BaAu3Sn (space group P4/nmm) was studied in r²SCAN, where its maximum ρλ over the transport axes equals 19.8 ×10⁻¹⁶ Ω m².

Within r²SCAN, Rh₃Te₄ (space group C2/m, No. 12) is found to have a maximum ρλ over the transport axes of 28.7 ×10⁻¹⁶ Ω m².

Ca₆MgGa₂ (space group Immm, No. 71) was studied in r²SCAN, where its maximum ρλ over the transport axes equals 46.7 ×10⁻¹⁶ Ω m² and its spin polarization P of the electric current equals 83 %.

NiPd4Ag2 (space group Cmmm) was studied in r²SCAN, where its maximum ρλ over the transport axes equals 15.0 ×10⁻¹⁶ Ω m² and its spin polarization P of the electric current equals 22 %.

Within r²SCAN, Sc₃CoIr₂ (space group Cmmm, No. 65) is found to have a maximum ρλ over the transport axes of 29.5 ×10⁻¹⁶ Ω m² and a spin polarization P of the electric current of -4 %.

Within r²SCAN+rVV10, In₂Te₃ (space group C2/m, No. 12) is found to have a maximum ρλ over the transport axes of 309 ×10⁻¹⁶ Ω m².

Within r²SCAN, Rh2Zn4GeSi (space group P-6m2) is found to have a maximum ρλ over the transport axes of 85.4 ×10⁻¹⁶ Ω m².

Pr₂Ga (space group Pnma, No. 62) was studied in r²SCAN, where its maximum ρλ over the transport axes equals 34.3 ×10⁻¹⁶ Ω m².

La₂Pd₄Sn₃Sb (space group P4̄m2, No. 115) was studied in r²SCAN, where its maximum ρλ over the transport axes equals 26.5 ×10⁻¹⁶ Ω m².

Within r²SCAN, Sc₄As₃Se (space group Cmmm, No. 65) is found to have a maximum ρλ over the transport axes of 23.8 ×10⁻¹⁶ Ω m².

Zr₂NiAl₃ (space group P6₃/mmc, No. 194) was studied in r²SCAN, where its maximum ρλ over the transport axes equals 24.5 ×10⁻¹⁶ Ω m² and its spin polarization P of the electric current equals -14 %.

Within r²SCAN, Ti₆Fe₅Ni (space group Cmmm, No. 65) is found to have a maximum ρλ over the transport axes of 14.9 ×10⁻¹⁶ Ω m² and a spin polarization P of the electric current of 65 %.

Within r²SCAN+rVV10, Y₆CoTe₂ (space group Amm2, No. 38) is found to have a maximum ρλ over the transport axes of 99.6 ×10⁻¹⁶ Ω m².

Within r²SCAN, Rh₃IrPt₄ (space group C2/m, No. 12) is found to have a maximum ρλ over the transport axes of 4.83 ×10⁻¹⁶ Ω m².

ZrZn₂Sn (space group P4/mmm, No. 123) was studied in r²SCAN, where its maximum ρλ over the transport axes equals 15.6 ×10⁻¹⁶ Ω m².

Within r²SCAN, Y2MgRh3Ge4 (space group P-4m2) is found to have a maximum ρλ over the transport axes of 36.1 ×10⁻¹⁶ Ω m².

SrAgAl₄ (space group Cmcm, No. 63) was studied in r²SCAN, where its maximum ρλ over the transport axes equals 32.4 ×10⁻¹⁶ Ω m².

Within r²SCAN, LaPdAuSn₂ (space group I4̄m2, No. 119) is found to have a maximum ρλ over the transport axes of 17.7 ×10⁻¹⁶ Ω m².

Ca₂Ni₃PdGe₄ (space group P4̄m2, No. 115) was studied in r²SCAN, where its maximum ρλ over the transport axes equals 26.9 ×10⁻¹⁶ Ω m².

Ba₄SbI₃ (space group P2/c, No. 13) was studied in r²SCAN+rVV10, where its maximum ρλ over the transport axes equals 35.3 ×10⁻¹⁶ Ω m².

Within r²SCAN, VCo₂Pt₆ (space group Fmmm, No. 69) is found to have a maximum ρλ over the transport axes of 18.7 ×10⁻¹⁶ Ω m² and a spin polarization P of the electric current of 33 %.

Within r²SCAN, Zr₃PdPt₂Ga₂Al (space group Amm2, No. 38) is found to have a maximum ρλ over the transport axes of 354 ×10⁻¹⁶ Ω m².

CaPt₂Au₃ (space group P6/mmm, No. 191) was studied in r²SCAN, where its maximum ρλ over the transport axes equals 17.6 ×10⁻¹⁶ Ω m².

MnPt₄Cu₄ (space group I4/mmm, No. 139) was studied in r²SCAN, where its maximum ρλ over the transport axes equals 10.6 ×10⁻¹⁶ Ω m² and its spin polarization P of the electric current equals 4 %.